{"formula": "Ba6AuAs2N", "sg": "P21/c", "xc": "r²SCAN+rVV10", "electron occupation of the 5p subshell per barium atom": 6.0, "occupied Ba 5p band center relative to the Fermi level [eV]": -14.22, "electron occupation of the 5d subshell per gold atom": 9.8, "occupied Au 5d band center relative to the Fermi level [eV]": -4.87, "electron occupation of the 4s subshell per arsenic atom": 1.8, "occupied As 4s band center relative to the Fermi level [eV]": -10.00}
{"formula": "Y2ZnGa", "sg": "P4/mmm", "xc": "DFT (r2SCAN)", "electron occupation of the 4p subshell per gallium atom": 2.4, "occupied Ga 4p band center relative to the Fermi level [eV]": -1.89}